Simulation summary

At the DD-RSH-CAM level, the As_Se defect in MgZnSe₂ (P-4m2) (an ordered alloy) (remark: this method missed its lab check) shows a (3+/4+) defect level above the top of the valence band of 0.48 eV, a (3+/4+) defect level below the bottom of the conduction band of 3.27 eV, a (+/3+) defect level above the top of the valence band of 0.64 eV, a (+/3+) defect level below the bottom of the conduction band of 3.11 eV, a (0/+) defect level above the top of the valence band of 0.85 eV and a (0/+) defect level below the bottom of the conduction band of 2.90 eV.
At the DFT (r2SCAN) level, the Os_Ga defect in CuAu-I ordered InGaAs₂ (In and Ga in alternate (001) planes (the real alloy is mostly random), charge +1, atom: Ga with 4 As at 2.47 to 2.54 Å, 4.1 Å from the defect) shows a ground-state q_Bader(Ga) of 0.66 e and a Bader charge difference Δq of Ga (defective minus pristine crystal) of -0.02 e.
At the r2SCAN+rVV10 level, the reaction O-WF5* + H2 → O-WHF4* + HF (co-reactant's ligand exchange; following O-H* + WF6 → O-WF5* + HF; the grafted W is bonded to one O of the surface) on SiO₂(101) surface (α-cristobalite) bearing 4.9 OH/nm² as single silanols (1.63 nm² cell) (remark: not checked against measurements) shows an E_ads before reaction (negative = bound) of -0.08 eV, an energy change on going from the separated reactants to the separated products of 1.53 eV, an energy of reaction from isolated reactants to adsorbed products, before any product desorbs of 0.96 eV and a desorption energy of the gas-phase product of 0.57 eV.
According to PBEsol (partly with r2SCAN force constants) + T-matrix and Boltzmann transport, interstitial C in zinc-blende InP (F-43m) (neutral, 2 unpaired electrons) (remark: the same calculation in r2SCAN missed its lab check; leaves out scattering by the defect's spin or reorientation) has a lattice heat conductivity for 1 × 10¹⁷ defects per cubic centimetre at room temperature of 50.8 W/m·K, a lattice thermal conductivity κ_L (300 K, 1e18 defects/cm³) of 47.9 W/m·K, a k_L (300 K, defect conc. 1e19 cm⁻³) of 35.7 W/m·K, a κ_ph (T = 300 K, N_def = 1 × 10²⁰ cm⁻³) of 19.3 W/m·K and a lattice thermal conductivity at room temperature for a defect concentration of 1 × 10²¹ cm⁻³ of 8.48 W/m·K.
According to DFT (r2SCAN), Be_i in amorphous Ru₈₀P₂₀ (relaxed from the largest voids, mean over sites) (remark: this method missed its lab check; a learned potential made the glass; single hops understate the barrier to diffusion) has a minimum single-hop barrier of 1.13 eV.
According to hybrid DFT (HSE06), Si on Hf's site next to a vacancy of O in HfO2 (Pca21) (charge +1, spin 1/2, on the O site with 4 Hf at a mean 2.18 Å, about C1 symmetry, nucleus: O with 4 Hf at 2.12 to 2.23 Å, 2.21 Å from the atom with the most spin) (remark: the electron may be partly the host's own) has a p-orbital spin population in the atom's PAW sphere of 0.013 electrons.
According to DFT (PBEsol), a single Ni adatom at a square-microfacet (A-type) step on the Pt(111) surface (remark: the same calculation in r2SCAN+rVV10 missed its lab check on barriers; a lower route may have been missed) has a diffusion barrier for hopping along the lower step edge of 0.812 eV.
At the r2SCAN+rVV10 level, a CaTiO₃/CaZrO₃ superlattice (perovskite structure, (111) orientation) (2 and 2 cation planes in turn, stress-free, space group Pc, pseudocubic axes a ≤ b ≤ c) (remark: not checked against measurements) shows a cell length a of 3.898 angstrom, a lattice parameter b of 3.912 angstrom, a length of lattice vector c of 3.912 angstrom, a V/f.u. of 59.63 Å3, an average M–X–M angle between connected octahedra of 149.2 ° and a largest departure of a unit-cell angle from 90° of 1.6 °.
According to HISS, an O vacancy with added 2 F near the interface of SiO2 on Si(001) (model 2) (0.8 Å into the Si from interface 1) (remark: one site in one model; shallow levels aren't counted) has a thermodynamically stable charge state across the entire band gap of Si of 0.00 e.
According to rev-vdW-DF2//r2SCAN+rVV10, the etch step *OH + *OH → *O + H2O(g) (H2O forming from OH and a neighbouring OH; once the site has reacted with 2 HF) on pristine (110) facet of rutile-phase SnO₂ (1.29 nm² cell) (remark: not checked against measurements; sensitive to the slab's thickness; the initial surface may have a lower form) has a reaction energy ΔE with the products at infinite separation of 3.30 eV and an energy change to the adsorbed products prior to desorption of 1.33 eV.
At the DFT (r2SCAN) level, an O atom (bonded to 1 In and 3 Zn; 2.40 Å from the defect) at an O vacancy (charge 0; the missing O was bonded to 2 In and 2 Zn; nearest metals Zn at 1.5 Å, Zn at 1.6 Å, In at 2.3 Å, In at 2.6 Å and Zn at 2.9 Å) in a-In-Zn-O (cation ratio In:Zn = 1:2) (remark: not checked against measurements; a learned potential made the glass; with the core hole its sign may differ) shows an initial-state ΔBE(O 1s) vs. the O mean in the defect-free film of 0.03 eV and an initial-state ΔBE(O 1s) vs. the same atom without the defect of 0.27 eV.
According to DFT (r2SCAN), an O atom (neighbours Zn at 1.98 Å (which has 4 O), In at 2.08 Å (5 O), Zn at 2.28 Å (5 O), In at 2.30 Å (5 O); 2.66 Å from the defect) at interstitial H (charge -1; as H on metal; nearest metals Zn at 1.6 Å, In at 1.9 Å, In at 3.1 Å, In at 3.3 Å and Zn at 3.5 Å) in amorphous In-Ga-Zn oxide (In:Ga:Zn = 2:1:3) (remark: not checked against measurements; a learned potential made the glass; usually not the lowest form at this charge; without the cell's charged background, about 0.2 eV higher per unit of positive charge; with the core hole its sign may differ) has an initial-state ΔBE(O 1s) vs. the O mean in the defect-free film of -0.30 eV and an initial-state ΔBE(O 1s) vs. the same atom without the defect of -0.55 eV.
At the DFT (r2SCAN) level, P substituting for Si at the (114)[1-10] symmetric tilt grain boundary in C11b WSi2 (substituting for Si 0.7 Å from the boundary plane, one solute atom per 0.82 nm²) (remark: not checked against measurements) shows a bulk-to-segregation-site energy difference for the solute, substitutional in bulk WSi₂ as reference (negative = exothermic segregation) of -0.35 eV.
According to DFT (PBEsol), polar orthorhombic (Pca21) HfO2 with Y on 12.5% of the cation sites and compensating vacancies on 3.12% of the O sites, with the dopants clustered on neighbouring sites (stress-free, Hf28Y4O62 cell, uniform polarization reversal with the polar and spacer layers swapping roles) (remark: not checked against measurements) has a ΔE_sw (switching barrier) of 54.2 meV per formula unit, an E_reversed − E_initial (dopants fixed in place) of 44.1 meV per formula unit and a P_s = ΔP/2 along the c axis of 42.7 μC cm⁻².
At the optB86b-vdW on r2SCAN geometries level, vacancy-assisted La migration in HfN (Fm-3m) (on Hf's site, paired with a vacancy of Hf) (remark: the same calculation in r2SCAN missed its lab check) shows an activation energy for diffusion with a frozen-in vacancy concentration of 4.47 eV.
According to hybrid DFT (HSE06), a F_O-P_Si pair in zircon-type ZrSiO₄ (charge -1, spin 1/2, about C1 symmetry, nucleus: Si with 4 O at 1.60 to 1.63 Å, 3.65 Å from the atom with the most spin) (remark: this charge is never the stable one) has a Voronoi spin population of the atom of 0.004 electrons, a s-projected spin magnetization within the atom's PAW sphere of 0.001 electrons, a p-orbital spin population in the atom's PAW sphere of 0.001 electrons and a d contribution to the site's PAW-sphere spin magnetisation of 0.002 electrons.